compound, system, theory, remark, result
monoclinic HfO₂, "Al_Hf-Sr_Hf, charge -3, atom: O with 1 Al at 1.80 Å, 1 Hf at 2.01 Å and 1 Sr at 2.37 Å, 1.8 Å from the defect", r2SCAN, -, Bader charge of O (ground state) -1.44 e; change in the Bader charge of O (from the perfect crystal) -0.15 e
"hydroxylated α-Al2O3(0001), with 15.3 bridging OH per nm²", "surface O atom (bonded to H and 2 Al, and to Zr of the adsorbate; level with the adsorbate-free surface's top heavy atom) beside the adsorbed product of the step O-H* + O-Zr(C5H5)(NMe2)2* → (O)2Zr(C5H5)(NMe2)* + HNMe2 (earlier: ZrCp(NMe2)3 binds at O-H and loses NMe2 as HNMe2), coverage 0.73 per nm²", r²SCAN on r²SCAN+rVV10 geometries, the product may have lower forms, "Bader charge of O (ground state) -1.47 e; Bader charge of O (with the core hole, counting its charge) -0.94 e"
"hydroxylated monoclinic ZrO2(-111), with 4.5 bridging OH per nm²", "surface O atom (bonded to 3 Zr, and to Hf of the adsorbate; 0.8 Å below the adsorbate-free surface's top heavy atom) beside intact adsorbed Hf(NMe2)4, coverage 0.75 per nm²", r²SCAN on r²SCAN+rVV10 geometries, a bond of the surface opens, "Bader charge of O (ground state) -1.36 e; Bader charge of O (with the core hole, counting its charge) -0.84 e"
"SiO₂ (amorphous, 4.1 surface OH per nm²)", "O atom (in C2H5OSb; bonded to C and Sb) of the adsorbed product of the step O-H* + O-Sb(OEt)2* → (O)2Sb(OEt)* + EtOH (earlier: Sb(OEt)3 binds at O-H and loses OEt as EtOH), adsorption density 0.69 nm⁻²", r²SCAN on r²SCAN+rVV10 geometries, "one small patch, and a learned potential made the glass; the surface is metastable, as it has a lower form; the product may have lower forms", Bader charge of O (ground state) -1.17 e